First-principles data

Formula & Symmetry & Functional & Shortest bond length from Se to its first coordination sphere [angstrom] & Longest center-to-vertex distance in the Se coordination polyhedron [angstrom] \\
\hline
monoclinic Cr$_3$Se$_4$ & - & DFT-PBE & 2.505 & 2.655 \\
Pd2TeSe3 & P21 & DFT-PBEsol & 2.546 & 2.661 \\
Ge2Sb2SeTe4 & Cm & DFT-r2SCAN & 2.620 & 3.482 \\